Calculated properties

transition-state theory on rev-vdW-DF2//r2SCAN+rVV10 run on bare (110) face of tungsten, HfCl4 adsorbed on a full inhibitor layer of pinacolborane (bound by HBpin → BC6H12O2* + ½ H2; 2.7 per nm²), less one molecule per cell,, 1.48 nm² supercell, gas pressure 10 Pa (remark: not checked against measurements; the inhibitors move aside, over an unknown barrier; with estimated vibrations) finished: base-10 logarithm of the equilibrium fractional coverage of the intact adsorbate at 250 °C, without reactions = 0.0
transition-state theory on optB88-vdW//r2SCAN+rVV10 run on amorphous HfO2 with 6.7 OH per nm², HfCl4 adsorbed on a full inhibitor layer of pinacolborane (bound by HBpin + H* → BC6H12O2* + H2; 3.3 per nm²), 1.19 nm² cell, gas at 10 Pa (remark: not checked against measurements; one patch of a glass that a learned potential made; with estimated vibrations) finished: base-10 logarithm of the equilibrium fractional coverage of the intact adsorbate at 250 °C, without reactions = -7.8
transition-state theory on r2SCAN+rVV10 run on bare TiN(100) slab, MoO2Cl2 adsorbed on a full inhibitor layer of p-toluidine (bound by toluidine → C7H8N* + ½ H2; 5.6 per nm²), 1.78 nm² supercell, gas pressure 10 Pa (remark: not checked against measurements; with estimated vibrations) finished: base-10 logarithm of the equilibrium fractional coverage of the intact adsorbate at 400 °C, without reactions = -9.4
transition-state theory on optB88-vdW//r2SCAN+rVV10 run on bare Cu(111), (ethylcyclopentadienyl)(pyrrolyl)ruthenium adsorbed on a full inhibitor layer of aniline (bound by aniline → C6H6N* + ½ H2; 5.4 per nm²), less one molecule per cell,, 1.48 nm² cell, gas at 10 Pa (remark: not checked against measurements; with estimated vibrations) finished: base-10 logarithm of the equilibrium fractional coverage of the intact adsorbate at 250 °C, without reactions = -7.5
transition-state theory on rev-vdW-DF2//r2SCAN+rVV10 run on amorphous SiO₂ with 4.1 OH/nm², tricarbonyl(trimethylenemethane)ruthenium adsorbed on a full inhibitor layer of phenol (bound by phenol + OH* → C6H5O* + H2O; 4.1 per nm²), less one molecule per cell,, 1.45 nm² supercell, gas pressure 10 Pa (remark: not checked against measurements; one patch of a glass that a learned potential made; the slab has a lower form; with estimated vibrations) finished: base-10 logarithm of the equilibrium fractional coverage of the intact adsorbate at 250 °C, without reactions = -9.2